Calculated properties

We ran HSEsol on Cu2SnS3 [Cmc21] and found that its calculated smallest direct gap is 0.691 eV. When orthorhombic Ca2IrSr (001) [#63] (t_film = 18.4 Å) is calculated with PBEsol, the calculated band gap is 0.00 eV. When an As substitutional on O (As_O) in rhombohedral perovskite KNbO3 (1 of 21 replaced) is calculated with r2SCAN, the lattice constant a is 6.082 Å, the lattice constant c is 7.242 Å, the mean distance from the doped site to its 2 nearest neighbours is 2.595 Å and the change in volume per atom is 10.25 %. When an Al substitutional on Ge (Al_Ge) (site 3 of 4) in rhombohedral CGe4 [#166] (1 of 24 replaced) is calculated with PBEsol, the density of states within about 0.4 eV of the Fermi level is 0.109 states/eV per atom. When a Te substitutional on Br (Te_Br) in a sheet of Br2SeSr2 (1 of 14 replaced) is calculated with HSE06, the calculated gap between filled and empty levels is 1.365 eV, the net spin moment of the cell is 1 μB and the largest spin moment on one atom is 0.670 μB. When Ba2Au [I41/amd] is calculated with r2SCAN, the density of states within about 0.4 eV of the Fermi level is 0.879 states/eV per atom. When Pb substituting for Ga (site 1 of 3) in Sr2NiZn3Ga4 [C222] (1 in 12) is calculated with WC (remark: doubtful: it includes the strain energy of another functional's geometry), the substitution energy is 0.57 eV. When the (010) surface of InTiF5 [Imm2] (8.9 Å film) is calculated with HSE06, the electron affinity is 4.68 eV. When tetragonal InPd2Pu2 (100) [#127] (t_film = 7.4 Å) is calculated with r2SCAN (remark: not the ground state), the density of states within about 0.2 eV of the Fermi level is 0.960 states/eV per atom, the spin polarisation near the Fermi level is 29.73 % and the largest spin moment on one atom is 5.507 μB. When monoclinic GeLa2O9Zr2 [#12] is calculated with HSE06, the calculated widest gap near the Fermi level is 5.463 eV and the calculated gap between filled and empty levels is 5.463 eV. We ran r2SCAN on a neutral S monovacancy (V_S) (site 4 of 4) in trigonal S4SnTi [#164] (36-site supercell) and found that its net spin moment of the cell is 2 μB and its largest spin moment on one atom is 0.502 μB. When a neutral Ag monovacancy (V_Ag) (site 4 of 4) in monoclinic Ag7Cu2 [#12] (27-site supercell) is calculated with HSE06, the density of states within about 0.4 eV of the Fermi level is 0.224 states/eV per atom. We ran HSE06 on the (11-20) surface of Y2SSeH2 [P-3m1] (3.8 Å film) and found that its distance between the film's outermost nuclei is 2.507 Å and its shortest distance between two atoms is 2.124 Å. We ran PBEsol on rhombohedral CaNiO8Pt3 [#166] and found that its largest spin moment on one atom is 1.581 μB. When the (010) surface of In2PAs [Cm] (4.2 Å film) is calculated with LDA, the ionization potential is 5.37 eV. When tetragonal AgPd14Sc [#123] is calculated with r2SCAN+D3(BJ), the density of states within about 0.4 eV of the Fermi level is 1.111 states/eV per atom. We ran PBEsol on orthorhombic Co3Fe2Mn [#65] and found that its lattice constant a is 2.752 Å, its lattice constant b is 3.995 Å, its lattice constant c is 11.89 Å, its density is 8.727 g/cm³, its mean distance to the nearest neighbour is 2.411 Å and its shortest distance between two atoms is 2.409 Å. We ran MACE-MPA-0+D3(BJ) (machine-learned potential) on a neutral Se-on-S antisite (site 1 of 5) in Mo4S5Se3 [P3m1] (36-atom cell, from the pure elements) and found that its formation energy is 0.40 eV. We ran HSE06 on trigonal As2S6Sn3 [#147] and found that its lattice constant a is 7.027 Å, its lattice constant c is 6.641 Å, its density is 4.084 g/cm³, its mean distance to the nearest neighbour is 2.429 Å and its shortest distance between two atoms is 2.264 Å. We ran LDA on monoclinic Cl3CuRb [#15] (remark: doubtful: the moment doesn't fit the electron count, so bands are partly filled on this k-mesh) and found that its largest spin moment on one atom is 0.392 μB. We ran vdW-DF-C09 on a sheet of Nb2CSe2 [P-3m1] (1 layer) and found that its density of states within about 0.2 eV of the Fermi level is 0.189 states/eV per atom. We ran r2SCAN on a neutral N monovacancy (V_N) (site 1 of 2) in monoclinic Hf3N6NbSc2 [#12] (36-site supercell) and found that its density of states within about 0.4 eV of the Fermi level is 0.254 states/eV per atom. We ran LDA on monoclinic Cl3RbSn (100) [#11] (t_film = 10.9 Å) and found that its ionization potential is 5.89 eV. When rhombohedral BeHg3S3Te [#160] is calculated with SevenNet-0 (machine-learned potential), the volume is 25.4 Å³ per atom.